Calculated properties

Al2 Ba1 Sn2 (P4/nmm), (100) face, film thickness 10.1 Å | r²SCAN | mean distance to the closest neighbouring atom: 2.925 Å | slab thickness d between the centres of the outermost atoms: 7.797 Å | smallest interatomic separation: 2.726 Å
Ag1 Sr2 Zn1 (Amm2), (010) face, film thickness 4.5 Å | r²SCAN | mean distance to the closest neighbouring atom: 2.936 Å | slab thickness d between the centres of the outermost atoms: 2.944 Å | smallest interatomic separation: 2.636 Å
K2 Se4 Tl1 V1 (I-42m), (100) face, film thickness 7.8 Å | HSE06 | mean distance to the closest neighbouring atom: 2.628 Å | slab thickness d between the centres of the outermost atoms: 6.732 Å | smallest interatomic separation: 2.245 Å
Au3InSb2 (I4/mmm), (001) surface, 8.6 Å film | r²SCAN | mean distance to the closest neighbouring atom: 2.759 Å | slab thickness d between the centres of the outermost atoms: 5.793 Å | smallest interatomic separation: 2.697 Å
In2 Sn5 (Immm), (010) face, film thickness 11.2 Å | r²SCAN | mean distance to the closest neighbouring atom: 3.130 Å | slab thickness d between the centres of the outermost atoms: 9.699 Å | smallest interatomic separation: 3.006 Å
C1 Cr1 N2 Ti2 (Immm), (010) face, film thickness 8.3 Å | r²SCAN | mean distance to the closest neighbouring atom: 2.054 Å | slab thickness d between the centres of the outermost atoms: 6.520 Å | smallest interatomic separation: 1.974 Å
Ca2 Cl2 Te1 (P-3m1), (11-20) face, film thickness 9.0 Å | r²SCAN | mean distance to the closest neighbouring atom: 2.790 Å | slab thickness d between the centres of the outermost atoms: 7.007 Å | smallest interatomic separation: 2.646 Å
Ca1 Cu2 Ga4 Y1 (Amm2), (110) face, film thickness 3.6 Å | r²SCAN | mean distance to the closest neighbouring atom: 2.520 Å | slab thickness d between the centres of the outermost atoms: 3.276 Å | smallest interatomic separation: 2.377 Å
Al1 La2 Pt1 (R3m), (11-20) face, film thickness 11.3 Å | r²SCAN | mean distance to the closest neighbouring atom: 2.796 Å | slab thickness d between the centres of the outermost atoms: 9.537 Å | smallest interatomic separation: 2.529 Å
ULa2O6 (P-3m1), (11-20) surface, 7.8 Å film | HSE06 | mean distance to the closest neighbouring atom: 2.154 Å | slab thickness d between the centres of the outermost atoms: 5.958 Å | smallest interatomic separation: 1.951 Å
PtAu4 (I4/m), (101) surface, 3.4 Å film | r²SCAN | mean distance to the closest neighbouring atom: 2.699 Å | slab thickness d between the centres of the outermost atoms: 2.572 Å | smallest interatomic separation: 2.677 Å
Mg1 Se2 Te1 Zn2 (Imm2), (100) face, film thickness 6.2 Å | HSE06 | mean distance to the closest neighbouring atom: 2.473 Å | slab thickness d between the centres of the outermost atoms: 4.769 Å | smallest interatomic separation: 2.401 Å
Cd2ZnSSe2 (P3m1), (11-20) surface, 8.3 Å film | HSE06 | mean distance to the closest neighbouring atom: 2.454 Å | slab thickness d between the centres of the outermost atoms: 6.994 Å | smallest interatomic separation: 2.268 Å
Co2 La1 P2 (P4/nmm), (100) face, film thickness 4.0 Å | r²SCAN (remark: doubtful) | mean distance to the closest neighbouring atom: 2.349 Å | slab thickness d between the centres of the outermost atoms: 2.720 Å | smallest interatomic separation: 2.210 Å
Mg4Pt5Cu (P4/mmm), (101) surface, 11.6 Å film | r²SCAN | mean distance to the closest neighbouring atom: 2.637 Å | slab thickness d between the centres of the outermost atoms: 10.89 Å | smallest interatomic separation: 2.546 Å
RbSrCl3 (Pnma), (001) surface, 15.2 Å film | r²SCAN | mean distance to the closest neighbouring atom: 2.932 Å | slab thickness d between the centres of the outermost atoms: 13.85 Å | smallest interatomic separation: 2.779 Å
PrCrO4 (I41/amd), (110) surface, 5.1 Å film | GGA-PBEsol | mean distance to the closest neighbouring atom: 1.796 Å | slab thickness d between the centres of the outermost atoms: 4.461 Å | smallest interatomic separation: 1.671 Å
Heusler MgNi2In (Fm-3m), (110) face, film thickness 8.6 Å | r²SCAN | mean distance to the closest neighbouring atom: 2.576 Å | slab thickness d between the centres of the outermost atoms: 7.019 Å | smallest interatomic separation: 2.496 Å
Ge1 S1 Se1 (Pmm2), freestanding sheet, 1-layer | HSE06+D3 | mean distance to the closest neighbouring atom: 2.282 Å | vertical distance between the top and bottom atoms: 2.909 Å | cell length a: 3.513 Å | cell length b: 3.623 Å
Sc5Fe (C2/m), (100) surface, 5.1 Å film | r²SCAN | mean distance to the closest neighbouring atom: 2.767 Å | slab thickness d between the centres of the outermost atoms: 2.955 Å | smallest interatomic separation: 2.681 Å
Mo1 Te8 Ti2 Zr1 (P2/m), freestanding sheet, thickness of 2 layers | r²SCAN+rVV10 (remark: not the ground state) | mean distance to the closest neighbouring atom: 2.781 Å | vertical distance between the top and bottom atoms: 10.30 Å | mean interlayer d-spacing: 6.774 Å
UCuPO (P4/nmm), (100) surface, 7.4 Å film | GGA-PBEsol | mean distance to the closest neighbouring atom: 2.223 Å | slab thickness d between the centres of the outermost atoms: 5.882 Å | smallest interatomic separation: 2.130 Å
Cd1 Mg1 O4 Zn2 (I-4m2), (100) face, film thickness 8.8 Å | HSE06 | mean distance to the closest neighbouring atom: 2.096 Å | slab thickness d between the centres of the outermost atoms: 6.985 Å | smallest interatomic separation: 2.023 Å
As1 Bi1 Rh2 (P21/c), (100) face, film thickness 7.6 Å | r²SCAN | mean distance to the closest neighbouring atom: 2.487 Å | slab thickness d between the centres of the outermost atoms: 5.921 Å | smallest interatomic separation: 2.363 Å
La3P2 (R-3m), (11-20) surface, 6.2 Å film | r²SCAN | mean distance to the closest neighbouring atom: 2.811 Å | slab thickness d between the centres of the outermost atoms: 4.184 Å | smallest interatomic separation: 2.749 Å
La1 Se1 Sn1 (P4/nmm), (100) face, film thickness 16.7 Å | r²SCAN | mean distance to the closest neighbouring atom: 2.948 Å | slab thickness d between the centres of the outermost atoms: 15.04 Å | smallest interatomic separation: 2.807 Å
Ba1 Pt2 Zn4, slab cut parallel to the (100) plane, thickness ≈ 8 Å, indices referred to the ordered cell, Cd substituted for the outermost Zn | GGA-PBEsol | mean distance to the closest neighbouring atom: 2.617 Å | vertical distance between the top and bottom atoms: 8.581 Å | shortest interatomic distance between a substituted site and the remainder of the film: 2.668 Å
Ag1 Cu4 (C2/m), (001) face, film thickness 12.4 Å | r²SCAN | mean distance to the closest neighbouring atom: 2.504 Å | slab thickness d between the centres of the outermost atoms: 11.28 Å | smallest interatomic separation: 2.438 Å
ordered GeS0.5Te0.5 (P21/m), (100) face, film thickness 17.3 Å | HSE06 | mean distance to the closest neighbouring atom: 2.549 Å | slab thickness d between the centres of the outermost atoms: 15.23 Å | smallest interatomic separation: 2.348 Å
In4 Pd5 Zr1 (P4/mmm), (101) face, film thickness 6.5 Å | GGA-PBEsol | mean distance to the closest neighbouring atom: 2.700 Å | slab thickness d between the centres of the outermost atoms: 5.541 Å | smallest interatomic separation: 2.657 Å
orthorhombic lanthanum disulfide, (100) face, film thickness 8.0 Å | HSE06 | mean distance to the closest neighbouring atom: 2.606 Å | slab thickness d between the centres of the outermost atoms: 6.500 Å | smallest interatomic separation: 2.047 Å
Cr1 Hf2 N3 (I4/mmm), (001) face, film thickness 19.7 Å | r²SCAN | mean distance to the closest neighbouring atom: 2.117 Å | slab thickness d between the centres of the outermost atoms: 17.57 Å | smallest interatomic separation: 2.016 Å